Relaxed structures from a DFT study of P at the Σ9 (114)[1-10] symmetric tilt grain boundary in fcc Cu

They can include metastable forms and reference structures, such as a clean host or a free molecule. Learned potentials proposed many of the starting structures, and made any amorphous part.

A periodic cell (215 Cu and 1 P atoms), relaxed in r2SCAN with the first 32 atoms held:
216
Lattice="10.1135 0 0 5.0567 10.727 0 0 0 22.9923" pbc="T T T"
Cu 5.689 7.987 0.037
Cu 8.217 7.987 0.037
Cu 10.745 7.987 0.037
Cu 13.273 7.987 0.037
Cu 3.16 4.641 0.603
Cu 5.689 4.641 0.603
Cu 8.217 4.641 0.603
Cu 10.745 4.641 0.603
Cu 0.632 0.581 1.017
Cu 3.16 0.581 1.017
Cu 5.689 0.581 1.017
Cu 8.217 0.581 1.017
Cu 4.425 6.601 1.585
Cu 6.953 6.601 1.585
Cu 9.481 6.601 1.585
Cu 12.009 6.601 1.585
Cu 0.632 1.237 21.408
Cu 3.16 1.237 21.408
Cu 5.689 1.237 21.408
Cu 8.217 1.237 21.408
Cu 4.425 5.945 21.976
Cu 6.953 5.945 21.976
Cu 9.481 5.945 21.976
Cu 12.009 5.945 21.976
Cu 6.953 10.004 22.389
Cu 9.481 10.004 22.389
Cu 12.009 10.004 22.389
Cu 14.538 10.004 22.389
Cu 1.896 2.623 22.955
Cu 4.425 2.623 22.955
Cu 6.953 2.623 22.955
Cu 9.481 2.623 22.955
Cu 4.424 9.209 2.013
Cu 6.951 9.209 2.014
Cu 9.481 9.209 2.015
Cu 12.01 9.209 2.014
Cu 3.16 2.744 2.144
Cu 5.69 2.745 2.146
Cu 8.219 2.745 2.145
Cu 10.746 2.743 2.145
Cu 3.16 5.031 3.027
Cu 5.688 5.033 3.027
Cu 8.216 5.031 3.027
Cu 10.744 5.029 3.025
Cu 1.896 0.83 3.16
Cu 4.425 0.831 3.159
Cu 6.954 0.831 3.159
Cu 9.483 0.831 3.16
Cu 5.688 7.463 3.582
Cu 8.215 7.462 3.576
Cu 10.745 7.461 3.576
Cu 13.274 7.461 3.577
Cu 1.897 3.254 4.223
Cu 4.425 3.256 4.224
Cu 6.954 3.257 4.224
Cu 9.482 3.255 4.223
Cu 5.69 9.755 4.31
Cu 8.217 9.755 4.306
Cu 10.747 9.754 4.304
Cu 13.277 9.755 4.307
Cu 4.427 5.727 5.048
Cu 6.956 5.728 5.047
Cu 9.485 5.721 5.045
Cu 12.01 5.721 5.045
Cu 3.163 1.401 5.247
Cu 5.692 1.401 5.248
Cu 8.22 1.401 5.248
Cu 10.748 1.399 5.251
Cu 9.483 8.037 5.74
Cu 12.016 8.036 5.741
Cu 4.428 8.039 5.753
Cu 6.957 8.039 5.752
Cu 3.164 3.943 6.25
Cu 5.694 3.944 6.249
Cu 8.222 3.943 6.25
Cu 10.749 3.934 6.25
Cu 9.485 10.348 6.449
Cu 12.014 10.348 6.45
Cu 6.96 10.348 6.457
Cu 14.539 10.348 6.458
Cu 3.165 6.319 7.189
Cu 5.695 6.32 7.194
Cu 8.225 6.32 7.188
Cu 10.752 6.318 7.184
Cu 1.907 2.08 7.278
Cu 4.431 2.087 7.273
Cu 6.958 2.088 7.273
Cu 9.482 2.08 7.278
Cu 5.698 8.611 7.921
Cu 8.232 8.609 7.928
Cu 10.753 8.618 7.893
Cu 13.276 8.609 7.929
Cu 4.431 4.522 8.337
Cu 6.962 4.521 8.337
Cu 9.49 4.511 8.336
Cu 12.015 4.511 8.336
Cu 0.638 0.307 8.47
Cu 3.184 0.301 8.484
Cu 5.694 0.313 8.476
Cu 8.205 0.301 8.484
Cu 5.694 2.618 9.343
Cu 10.751 2.586 9.347
Cu 3.167 2.602 9.352
Cu 8.221 2.602 9.351
Cu 9.489 6.84 9.454
Cu 12.022 6.841 9.454
Cu 4.431 6.873 9.49
Cu 6.964 6.872 9.49
Cu 9.514 9.444 9.946
Cu 11.99 9.444 9.946
Cu 6.964 9.48 9.914
Cu 14.542 9.48 9.913
Cu 10.756 4.73 10.477
Cu 3.172 4.767 10.483
Cu 5.698 4.775 10.481
Cu 8.225 4.767 10.482
Cu 0.639 0.706 10.894
Cu 3.172 0.707 10.893
Cu 5.695 0.744 10.886
Cu 8.219 0.707 10.893
Cu 1.903 2.718 11.536
Cu 4.428 2.737 11.535
Cu 6.962 2.737 11.536
Cu 9.487 2.719 11.536
Cu 5.696 8.107 11.469
Cu 8.206 8.109 11.477
P 10.754 8.088 11.503
Cu 13.3 8.109 11.475
Cu 4.432 6.087 12.097
Cu 6.964 6.087 12.096
Cu 9.504 6.104 12.067
Cu 12.006 6.104 12.066
Cu 6.962 10.149 12.523
Cu 9.492 10.182 12.539
Cu 12.009 10.181 12.539
Cu 14.541 10.15 12.523
Cu 3.157 4.139 13.067
Cu 5.694 4.129 13.076
Cu 8.231 4.139 13.069
Cu 10.751 4.128 13.069
Cu 3.166 1.526 13.515
Cu 5.694 1.531 13.521
Cu 8.223 1.524 13.516
Cu 10.752 1.514 13.515
Cu 4.434 7.984 13.649
Cu 6.961 7.983 13.649
Cu 9.494 8 13.641
Cu 12.015 7.998 13.642
Cu 4.43 5.697 14.519
Cu 6.957 5.696 14.519
Cu 9.487 5.699 14.511
Cu 12.015 5.7 14.511
Cu 5.696 9.896 14.663
Cu 8.222 9.899 14.666
Cu 10.753 9.909 14.683
Cu 13.283 9.899 14.667
Cu 1.901 3.267 15.068
Cu 4.426 3.269 15.069
Cu 6.962 3.267 15.069
Cu 9.488 3.265 15.068
Cu 5.695 7.47 15.724
Cu 8.229 7.471 15.716
Cu 10.752 7.47 15.726
Cu 13.275 7.472 15.717
Cu 1.9 0.974 15.807
Cu 4.427 0.979 15.812
Cu 6.962 0.977 15.812
Cu 9.489 0.973 15.807
Cu 3.165 4.998 16.535
Cu 5.693 4.999 16.538
Cu 8.222 4.997 16.534
Cu 10.751 4.996 16.532
Cu 4.429 9.323 16.751
Cu 6.957 9.323 16.751
Cu 9.483 9.323 16.754
Cu 12.015 9.323 16.755
Cu 3.161 2.69 17.247
Cu 5.692 2.69 17.242
Cu 8.223 2.688 17.246
Cu 10.748 2.688 17.244
Cu 4.426 6.775 17.742
Cu 6.96 6.774 17.742
Cu 9.485 6.771 17.746
Cu 12.013 6.772 17.746
Cu 5.69 0.377 17.949
Cu 0.633 0.377 17.952
Cu 3.16 0.377 17.951
Cu 8.22 0.376 17.951
Cu 4.427 4.402 18.685
Cu 6.955 4.401 18.685
Cu 9.484 4.402 18.683
Cu 12.011 4.403 18.683
Cu 5.69 8.625 18.772
Cu 8.218 8.624 18.772
Cu 10.746 8.624 18.77
Cu 13.275 8.624 18.771
Cu 1.895 2.109 19.418
Cu 4.425 2.108 19.416
Cu 6.952 2.107 19.415
Cu 9.481 2.108 19.418
Cu 3.161 6.198 19.835
Cu 5.689 6.201 19.831
Cu 8.217 6.199 19.835
Cu 10.746 6.2 19.835
Cu 6.953 10.399 19.965
Cu 9.481 10.4 19.965
Cu 12.008 10.4 19.965
Cu 14.537 10.399 19.965
Cu 4.423 8.11 20.848
Cu 6.952 8.11 20.848
Cu 9.48 8.111 20.848
Cu 12.008 8.111 20.847
Cu 3.162 3.849 20.979
Cu 5.69 3.849 20.979
Cu 8.219 3.849 20.98
Cu 10.747 3.849 20.977

A periodic cell (215 Cu and 1 P atoms), relaxed in r2SCAN with the first 32 atoms held:
216
Lattice="10.1135 0 0 5.0567 10.727 0 0 0 22.9923" pbc="T T T"
Cu 5.689 7.987 0.037
Cu 8.217 7.987 0.037
Cu 10.745 7.987 0.037
Cu 13.273 7.987 0.037
Cu 3.16 4.641 0.603
Cu 5.689 4.641 0.603
Cu 8.217 4.641 0.603
Cu 10.745 4.641 0.603
Cu 0.632 0.581 1.017
Cu 3.16 0.581 1.017
Cu 5.689 0.581 1.017
Cu 8.217 0.581 1.017
Cu 4.425 6.601 1.585
Cu 6.953 6.601 1.585
Cu 9.481 6.601 1.585
Cu 12.009 6.601 1.585
Cu 0.632 1.237 21.408
Cu 3.16 1.237 21.408
Cu 5.689 1.237 21.408
Cu 8.217 1.237 21.408
Cu 4.425 5.945 21.976
Cu 6.953 5.945 21.976
Cu 9.481 5.945 21.976
Cu 12.009 5.945 21.976
Cu 6.953 10.004 22.389
Cu 9.481 10.004 22.389
Cu 12.009 10.004 22.389
Cu 14.538 10.004 22.389
Cu 1.896 2.623 22.955
Cu 4.425 2.623 22.955
Cu 6.953 2.623 22.955
Cu 9.481 2.623 22.955
Cu 4.427 9.213 2.012
Cu 6.954 9.212 2.013
Cu 9.484 9.21 2.013
Cu 12.012 9.212 2.013
Cu 3.161 2.748 2.147
Cu 8.219 2.747 2.147
Cu 10.747 2.748 2.146
Cu 5.69 2.748 2.15
Cu 3.162 5.035 3.025
Cu 5.689 5.034 3.027
Cu 8.218 5.035 3.025
Cu 10.747 5.034 3.026
Cu 1.896 0.838 3.16
Cu 4.424 0.836 3.159
Cu 6.956 0.837 3.159
Cu 9.484 0.839 3.16
Cu 5.689 7.47 3.574
Cu 8.216 7.469 3.574
Cu 10.746 7.468 3.575
Cu 13.276 7.468 3.575
Cu 1.897 3.264 4.227
Cu 4.423 3.265 4.229
Cu 6.959 3.265 4.23
Cu 9.485 3.263 4.227
Cu 5.692 9.762 4.306
Cu 8.218 9.764 4.302
Cu 10.749 9.763 4.302
Cu 13.28 9.764 4.302
Cu 4.429 5.736 5.043
Cu 6.957 5.736 5.042
Cu 9.484 5.735 5.037
Cu 12.015 5.734 5.038
Cu 5.693 1.409 5.241
Cu 3.16 1.41 5.252
Cu 8.225 1.409 5.251
Cu 10.75 1.411 5.253
Cu 4.43 8.047 5.745
Cu 6.956 8.047 5.745
Cu 9.482 8.051 5.736
Cu 12.018 8.05 5.737
Cu 5.694 3.96 6.247
Cu 3.159 3.96 6.26
Cu 8.229 3.962 6.259
Cu 10.751 3.961 6.255
Cu 9.487 10.358 6.449
Cu 12.015 10.357 6.448
Cu 6.956 10.358 6.453
Cu 14.547 10.357 6.452
Cu 3.168 6.331 7.186
Cu 5.696 6.335 7.187
Cu 8.223 6.332 7.185
Cu 10.752 6.345 7.159
Cu 1.9 2.108 7.285
Cu 4.434 2.101 7.265
Cu 6.956 2.101 7.264
Cu 9.49 2.109 7.284
Cu 5.697 8.63 7.918
Cu 8.221 8.622 7.913
Cu 10.753 8.627 7.911
Cu 13.285 8.623 7.911
Cu 4.433 4.528 8.335
Cu 6.958 4.527 8.334
Cu 12.016 4.548 8.353
Cu 9.49 4.55 8.352
Cu 0.638 0.346 8.482
Cu 3.166 0.321 8.464
Cu 5.695 0.332 8.468
Cu 8.224 0.321 8.462
Cu 3.19 2.593 9.347
Cu 8.198 2.593 9.346
Cu 5.694 2.615 9.351
Cu 10.752 2.644 9.383
Cu 4.433 6.87 9.483
Cu 6.96 6.871 9.483
Cu 9.482 6.917 9.467
Cu 12.026 6.917 9.466
Cu 6.958 9.48 9.912
Cu 9.486 9.485 9.906
Cu 12.02 9.484 9.905
Cu 14.547 9.479 9.911
Cu 3.179 4.756 10.479
Cu 5.697 4.776 10.483
Cu 8.214 4.756 10.478
P 10.756 4.756 10.46
Cu 0.64 0.709 10.898
Cu 3.166 0.706 10.891
Cu 5.696 0.707 10.891
Cu 8.226 0.707 10.889
Cu 4.435 2.72 11.54
Cu 6.957 2.72 11.54
Cu 5.696 8.095 11.462
Cu 8.224 8.096 11.461
Cu 10.752 8.143 11.473
Cu 13.282 8.098 11.462
Cu 1.916 2.71 11.552
Cu 9.475 2.712 11.552
Cu 9.515 6.053 12.044
Cu 11.992 6.057 12.044
Cu 4.426 6.077 12.101
Cu 6.969 6.076 12.1
Cu 6.959 10.135 12.516
Cu 9.483 10.149 12.523
Cu 12.018 10.15 12.523
Cu 14.543 10.136 12.516
Cu 3.18 4.112 13.093
Cu 5.695 4.116 13.084
Cu 8.211 4.111 13.092
Cu 10.753 4.084 13.113
Cu 3.164 1.509 13.518
Cu 5.694 1.508 13.518
Cu 8.225 1.508 13.517
Cu 10.752 1.495 13.519
Cu 4.435 7.97 13.643
Cu 6.957 7.969 13.642
Cu 9.486 7.953 13.62
Cu 12.019 7.953 13.62
Cu 4.435 5.684 14.527
Cu 6.956 5.684 14.526
Cu 9.487 5.684 14.502
Cu 12.019 5.684 14.503
Cu 5.695 9.883 14.657
Cu 8.225 9.876 14.655
Cu 10.751 9.868 14.655
Cu 13.278 9.875 14.655
Cu 6.955 3.25 15.084
Cu 9.484 3.248 15.078
Cu 1.908 3.25 15.079
Cu 4.438 3.251 15.085
Cu 5.695 7.46 15.723
Cu 8.226 7.459 15.715
Cu 10.751 7.457 15.711
Cu 13.277 7.459 15.716
Cu 1.902 0.954 15.807
Cu 4.43 0.954 15.801
Cu 6.957 0.952 15.8
Cu 9.484 0.953 15.806
Cu 3.163 4.989 16.535
Cu 5.695 4.986 16.546
Cu 8.225 4.989 16.535
Cu 10.75 4.99 16.529
Cu 4.426 9.311 16.747
Cu 6.956 9.312 16.748
Cu 9.484 9.309 16.747
Cu 12.012 9.309 16.746
Cu 3.165 2.676 17.245
Cu 8.222 2.676 17.244
Cu 10.75 2.677 17.243
Cu 5.693 2.673 17.251
Cu 4.426 6.766 17.743
Cu 6.958 6.767 17.744
Cu 9.485 6.767 17.741
Cu 12.01 6.767 17.74
Cu 3.163 0.365 17.95
Cu 5.69 0.363 17.947
Cu 8.217 0.364 17.949
Cu 0.633 0.367 17.951
Cu 4.425 4.394 18.686
Cu 6.957 4.394 18.686
Cu 9.485 4.396 18.681
Cu 12.01 4.395 18.682
Cu 5.687 8.62 18.769
Cu 8.216 8.619 18.77
Cu 10.744 8.62 18.771
Cu 13.272 8.618 18.769
Cu 1.896 2.103 19.416
Cu 4.425 2.099 19.415
Cu 6.955 2.099 19.415
Cu 9.482 2.103 19.416
Cu 3.16 6.194 19.832
Cu 5.689 6.195 19.833
Cu 8.219 6.195 19.832
Cu 10.745 6.196 19.832
Cu 6.952 10.395 19.966
Cu 9.481 10.396 19.966
Cu 12.008 10.395 19.966
Cu 14.536 10.395 19.966
Cu 4.422 8.107 20.847
Cu 6.951 8.108 20.847
Cu 9.479 8.108 20.848
Cu 12.008 8.108 20.848
Cu 3.162 3.848 20.979
Cu 5.69 3.847 20.977
Cu 8.219 3.847 20.978
Cu 10.747 3.848 20.979

A periodic cell (215 Cu and 1 P atoms), relaxed in r2SCAN with the first 32 atoms held:
216
Lattice="10.1135 0 0 5.0567 10.727 0 0 0 22.9923" pbc="T T T"
Cu 5.689 7.987 0.037
Cu 8.217 7.987 0.037
Cu 10.745 7.987 0.037
Cu 13.273 7.987 0.037
Cu 3.16 4.641 0.603
Cu 5.689 4.641 0.603
Cu 8.217 4.641 0.603
Cu 10.745 4.641 0.603
Cu 0.632 0.581 1.017
Cu 3.16 0.581 1.017
Cu 5.689 0.581 1.017
Cu 8.217 0.581 1.017
Cu 4.425 6.601 1.585
Cu 6.953 6.601 1.585
Cu 9.481 6.601 1.585
Cu 12.009 6.601 1.585
Cu 0.632 1.237 21.408
Cu 3.16 1.237 21.408
Cu 5.689 1.237 21.408
Cu 8.217 1.237 21.408
Cu 4.425 5.945 21.976
Cu 6.953 5.945 21.976
Cu 9.481 5.945 21.976
Cu 12.009 5.945 21.976
Cu 6.953 10.004 22.389
Cu 9.481 10.004 22.389
Cu 12.009 10.004 22.389
Cu 14.538 10.004 22.389
Cu 1.896 2.623 22.955
Cu 4.425 2.623 22.955
Cu 6.953 2.623 22.955
Cu 9.481 2.623 22.955
Cu 4.427 9.211 2.013
Cu 6.953 9.211 2.013
Cu 9.481 9.212 2.012
Cu 12.01 9.211 2.012
Cu 3.159 2.746 2.144
Cu 5.688 2.746 2.144
Cu 8.22 2.746 2.145
Cu 10.747 2.746 2.144
Cu 3.16 5.033 3.026
Cu 5.69 5.034 3.026
Cu 8.216 5.034 3.025
Cu 10.746 5.032 3.026
Cu 1.897 0.833 3.16
Cu 4.424 0.836 3.158
Cu 6.954 0.836 3.158
Cu 9.484 0.836 3.159
Cu 5.69 7.468 3.578
Cu 8.217 7.468 3.577
Cu 10.746 7.469 3.571
Cu 13.276 7.468 3.572
Cu 1.897 3.257 4.223
Cu 4.424 3.259 4.224
Cu 6.954 3.258 4.218
Cu 9.484 3.258 4.223
Cu 5.691 9.761 4.308
Cu 8.219 9.761 4.308
Cu 10.747 9.763 4.301
Cu 13.277 9.762 4.302
Cu 4.432 5.732 5.037
Cu 6.957 5.737 5.045
Cu 9.481 5.733 5.036
Cu 12.013 5.731 5.04
Cu 5.693 1.405 5.249
Cu 8.218 1.404 5.249
Cu 3.163 1.407 5.251
Cu 10.749 1.406 5.25
Cu 4.431 8.045 5.747
Cu 6.958 8.047 5.749
Cu 9.485 8.045 5.746
Cu 12.014 8.049 5.733
Cu 3.165 3.955 6.249
Cu 5.696 3.953 6.241
Cu 8.219 3.952 6.24
Cu 10.75 3.954 6.248
Cu 6.957 10.355 6.456
Cu 9.483 10.354 6.453
Cu 12.012 10.352 6.458
Cu 14.543 10.355 6.454
Cu 3.179 6.327 7.157
Cu 5.695 6.331 7.192
Cu 8.224 6.33 7.191
Cu 10.742 6.327 7.156
Cu 1.902 2.103 7.273
Cu 4.433 2.096 7.272
Cu 6.958 2.102 7.273
Cu 9.483 2.097 7.271
Cu 5.696 8.621 7.926
Cu 8.223 8.62 7.927
Cu 10.741 8.632 7.908
Cu 13.288 8.632 7.907
Cu 4.441 4.515 8.327
Cu 6.959 4.526 8.331
Cu 9.479 4.515 8.326
Cu 12.017 4.535 8.333
Cu 0.638 0.33 8.472
Cu 3.162 0.33 8.473
Cu 5.693 0.327 8.475
Cu 8.22 0.328 8.474
Cu 3.165 2.617 9.348
Cu 10.749 2.618 9.348
Cu 5.696 2.614 9.353
Cu 8.219 2.616 9.353
Cu 4.39 6.879 9.475
Cu 6.958 6.878 9.481
Cu 9.528 6.878 9.477
P 12.018 6.888 9.626
Cu 6.958 9.494 9.92
Cu 9.475 9.502 9.922
Cu 12.015 9.494 9.922
Cu 14.556 9.503 9.921
Cu 3.177 4.774 10.489
Cu 5.697 4.785 10.474
Cu 8.225 4.786 10.474
Cu 10.748 4.776 10.488
Cu 0.643 0.731 10.901
Cu 3.163 0.73 10.902
Cu 5.693 0.721 10.9
Cu 8.224 0.722 10.899
Cu 4.43 2.744 11.531
Cu 6.959 2.739 11.534
Cu 9.487 2.744 11.532
Cu 1.902 2.753 11.53
Cu 5.698 8.096 11.462
Cu 8.221 8.094 11.46
Cu 10.741 8.105 11.48
Cu 13.291 8.111 11.484
Cu 4.448 6.078 12.115
Cu 6.96 6.077 12.104
Cu 9.474 6.076 12.116
Cu 12.019 6.077 12.128
Cu 6.958 10.139 12.512
Cu 9.485 10.136 12.511
Cu 12.014 10.144 12.518
Cu 14.544 10.138 12.512
Cu 3.168 4.121 13.089
Cu 5.696 4.117 13.088
Cu 8.22 4.117 13.088
Cu 10.749 4.12 13.09
Cu 3.167 1.511 13.509
Cu 5.694 1.514 13.511
Cu 8.223 1.514 13.511
Cu 10.752 1.51 13.509
Cu 4.433 7.977 13.65
Cu 6.961 7.976 13.645
Cu 9.489 7.976 13.649
Cu 12.017 7.982 13.659
Cu 4.43 5.689 14.532
Cu 6.958 5.69 14.526
Cu 9.487 5.686 14.532
Cu 12.016 5.689 14.533
Cu 5.696 9.892 14.655
Cu 8.223 9.891 14.656
Cu 10.749 9.893 14.658
Cu 13.281 9.894 14.658
Cu 1.902 3.253 15.078
Cu 4.431 3.256 15.079
Cu 6.959 3.257 15.081
Cu 9.487 3.254 15.078
Cu 5.694 7.465 15.724
Cu 8.223 7.464 15.724
Cu 10.749 7.463 15.73
Cu 13.28 7.464 15.73
Cu 1.9 0.962 15.806
Cu 4.428 0.964 15.807
Cu 6.957 0.965 15.804
Cu 9.486 0.963 15.806
Cu 3.165 4.989 16.545
Cu 5.695 4.99 16.545
Cu 8.221 4.99 16.545
Cu 10.75 4.989 16.545
Cu 4.428 9.319 16.745
Cu 6.955 9.318 16.746
Cu 9.483 9.319 16.746
Cu 12.012 9.319 16.744
Cu 3.163 2.68 17.249
Cu 5.693 2.68 17.249
Cu 8.221 2.679 17.248
Cu 10.749 2.679 17.248
Cu 4.428 6.768 17.749
Cu 6.955 6.771 17.747
Cu 9.482 6.767 17.75
Cu 12.011 6.767 17.748
Cu 5.689 0.369 17.95
Cu 8.216 0.369 17.95
Cu 0.631 0.369 17.951
Cu 3.16 0.37 17.951
Cu 4.427 4.395 18.688
Cu 6.955 4.396 18.69
Cu 9.483 4.396 18.689
Cu 12.011 4.396 18.69
Cu 5.687 8.623 18.769
Cu 8.217 8.623 18.769
Cu 10.745 8.623 18.768
Cu 13.273 8.623 18.768
Cu 1.897 2.103 19.418
Cu 4.426 2.102 19.418
Cu 6.954 2.102 19.417
Cu 9.482 2.102 19.418
Cu 3.16 6.197 19.835
Cu 5.689 6.197 19.835
Cu 8.217 6.197 19.835
Cu 10.746 6.196 19.836
Cu 6.95 10.397 19.966
Cu 9.479 10.397 19.966
Cu 12.007 10.397 19.966
Cu 14.534 10.396 19.966
Cu 4.423 8.109 20.847
Cu 6.951 8.109 20.847
Cu 9.48 8.109 20.847
Cu 12.009 8.11 20.847
Cu 3.163 3.847 20.98
Cu 5.691 3.847 20.981
Cu 8.221 3.848 20.981
Cu 10.748 3.847 20.981

A periodic cell (216 Cu and 1 P atoms), relaxed in r2SCAN with the first 32 atoms held:
217
Lattice="10.1135 0 0 5.0567 10.727 0 0 0 22.9923" pbc="T T T"
Cu 5.689 7.987 0.037
Cu 8.217 7.987 0.037
Cu 10.745 7.987 0.037
Cu 13.273 7.987 0.037
Cu 3.16 4.641 0.603
Cu 5.689 4.641 0.603
Cu 8.217 4.641 0.603
Cu 10.745 4.641 0.603
Cu 0.632 0.581 1.017
Cu 3.16 0.581 1.017
Cu 5.689 0.581 1.017
Cu 8.217 0.581 1.017
Cu 4.425 6.601 1.585
Cu 6.953 6.601 1.585
Cu 9.481 6.601 1.585
Cu 12.009 6.601 1.585
Cu 0.632 1.237 21.408
Cu 3.16 1.237 21.408
Cu 5.689 1.237 21.408
Cu 8.217 1.237 21.408
Cu 4.425 5.945 21.976
Cu 6.953 5.945 21.976
Cu 9.481 5.945 21.976
Cu 12.009 5.945 21.976
Cu 6.953 10.004 22.389
Cu 9.481 10.004 22.389
Cu 12.009 10.004 22.389
Cu 14.538 10.004 22.389
Cu 1.896 2.623 22.955
Cu 4.425 2.623 22.955
Cu 6.953 2.623 22.955
Cu 9.481 2.623 22.955
Cu 4.424 9.23 1.995
Cu 6.953 9.227 1.997
Cu 9.48 9.224 1.999
Cu 12.008 9.226 1.998
Cu 3.16 2.76 2.125
Cu 5.693 2.759 2.126
Cu 8.221 2.76 2.129
Cu 10.745 2.76 2.129
Cu 3.161 5.058 3.014
Cu 5.695 5.058 3.015
Cu 8.223 5.058 3.018
Cu 10.746 5.059 3.018
Cu 1.897 0.863 3.134
Cu 4.426 0.859 3.13
Cu 6.954 0.863 3.135
Cu 9.482 0.862 3.136
Cu 5.69 7.514 3.544
Cu 13.274 7.515 3.543
Cu 8.218 7.512 3.553
Cu 10.745 7.513 3.551
Cu 1.897 3.296 4.18
Cu 4.427 3.293 4.171
Cu 6.958 3.295 4.181
Cu 9.484 3.296 4.187
Cu 5.693 9.812 4.28
Cu 8.221 9.81 4.284
Cu 10.745 9.81 4.283
Cu 13.273 9.811 4.279
Cu 4.429 5.809 4.992
Cu 6.96 5.806 5.005
Cu 9.486 5.806 5.013
Cu 12.012 5.807 5.004
Cu 3.169 1.459 5.195
Cu 5.687 1.459 5.196
Cu 8.219 1.46 5.2
Cu 10.752 1.461 5.2
Cu 4.428 8.137 5.693
Cu 6.954 8.133 5.705
Cu 9.485 8.135 5.712
Cu 12.015 8.133 5.704
Cu 3.172 4.013 6.153
Cu 5.687 4.013 6.153
Cu 8.221 4.014 6.175
Cu 10.752 4.013 6.174
Cu 12.01 10.45 6.429
Cu 6.962 10.45 6.431
Cu 9.486 10.456 6.443
Cu 14.544 10.451 6.422
Cu 3.178 6.443 7.096
Cu 5.683 6.444 7.098
Cu 8.219 6.44 7.121
Cu 10.756 6.44 7.121
Cu 1.92 2.162 7.201
Cu 4.432 2.168 7.221
Cu 6.944 2.162 7.2
Cu 9.489 2.161 7.208
Cu 5.68 8.767 7.858
Cu 8.214 8.779 7.862
Cu 10.763 8.778 7.86
Cu 13.297 8.765 7.856
Cu 4.432 4.614 8.204
Cu 6.925 4.627 8.183
Cu 9.49 4.615 8.218
Cu 12.053 4.625 8.183
Cu 0.642 0.422 8.47
Cu 3.169 0.432 8.503
Cu 5.698 0.431 8.502
Cu 8.224 0.421 8.467
Cu 8.184 2.766 9.214
Cu 10.795 2.764 9.215
Cu 3.183 2.735 9.282
Cu 5.683 2.735 9.281
Cu 4.433 7.016 9.327
Cu 6.903 7.114 9.274
Cu 9.488 7.138 9.259
Cu 12.074 7.113 9.269
Cu 14.547 9.55 9.941
Cu 6.963 9.576 9.95
Cu 12.017 9.573 9.947
Cu 9.49 9.579 9.957
Cu 8.157 5.278 10.162
Cu 10.822 5.279 10.161
Cu 3.18 5.018 10.292
Cu 5.685 5.017 10.293
Cu 0.688 0.868 10.872
Cu 3.172 0.88 10.943
Cu 5.685 0.88 10.942
Cu 8.171 0.865 10.866
Cu 9.491 3.595 11.056
Cu 1.912 3.063 11.341
Cu 6.954 3.061 11.341
Cu 4.432 2.973 11.424
Cu 8.222 7.932 11.359
Cu 10.756 7.929 11.358
Cu 5.698 7.962 11.389
Cu 13.279 7.958 11.388
Cu 4.433 5.928 12.147
Cu 9.489 5.903 12.142
Cu 6.967 5.889 12.16
Cu 12.012 5.886 12.16
P 9.481 1.935 12.394
Cu 6.969 10.054 12.442
Cu 9.483 10.076 12.437
Cu 11.997 10.054 12.441
Cu 14.539 10.091 12.462
Cu 8.223 3.917 13.213
Cu 10.754 3.917 13.211
Cu 3.167 4.004 13.198
Cu 5.697 4.005 13.198
Cu 3.223 1.476 13.487
Cu 5.636 1.474 13.487
Cu 4.434 7.898 13.577
Cu 6.971 7.881 13.576
Cu 9.489 7.904 13.571
Cu 12.009 7.881 13.576
Cu 0.847 1.298 13.846
Cu 8.01 1.294 13.847
Cu 4.432 5.627 14.563
Cu 6.976 5.604 14.563
Cu 9.489 5.61 14.558
Cu 12.001 5.603 14.564
Cu 8.215 9.844 14.609
Cu 10.758 9.844 14.609
Cu 5.701 9.737 14.678
Cu 13.272 9.734 14.679
Cu 1.933 3.178 15.199
Cu 4.432 3.199 15.17
Cu 6.931 3.178 15.199
Cu 9.488 3.162 15.227
Cu 5.703 7.398 15.693
Cu 8.227 7.429 15.68
Cu 10.748 7.428 15.68
Cu 13.273 7.397 15.694
Cu 4.428 0.9 15.83
Cu 9.487 0.828 15.913
Cu 1.944 0.858 15.93
Cu 6.914 0.858 15.93
Cu 3.168 4.947 16.588
Cu 5.692 4.949 16.588
Cu 8.222 4.939 16.581
Cu 10.75 4.938 16.582
Cu 9.485 9.278 16.724
Cu 4.429 9.217 16.78
Cu 6.965 9.241 16.768
Cu 12.005 9.239 16.768
Cu 3.176 2.631 17.317
Cu 5.679 2.633 17.317
Cu 8.214 2.617 17.314
Cu 10.755 2.615 17.314
Cu 4.427 6.748 17.742
Cu 6.962 6.748 17.733
Cu 9.484 6.749 17.722
Cu 12.006 6.745 17.733
Cu 0.638 0.295 18.002
Cu 3.178 0.311 17.997
Cu 5.678 0.311 17.996
Cu 8.216 0.296 18.002
Cu 4.426 4.379 18.724
Cu 6.955 4.373 18.717
Cu 9.482 4.371 18.715
Cu 12.01 4.372 18.716
Cu 5.695 8.582 18.799
Cu 8.228 8.592 18.783
Cu 10.736 8.592 18.782
Cu 13.268 8.582 18.799
Cu 1.897 2.075 19.44
Cu 6.952 2.076 19.441
Cu 9.482 2.074 19.442
Cu 4.425 2.083 19.451
Cu 3.157 6.187 19.835
Cu 5.691 6.188 19.835
Cu 8.22 6.188 19.83
Cu 10.743 6.188 19.829
Cu 6.96 10.369 19.993
Cu 9.483 10.371 19.997
Cu 12.005 10.37 19.994
Cu 14.539 10.365 19.995
Cu 4.423 8.092 20.864
Cu 6.958 8.095 20.86
Cu 9.48 8.095 20.86
Cu 12.002 8.095 20.861
Cu 3.159 3.843 20.992
Cu 5.69 3.844 20.992
Cu 8.218 3.843 20.991
Cu 10.745 3.843 20.991
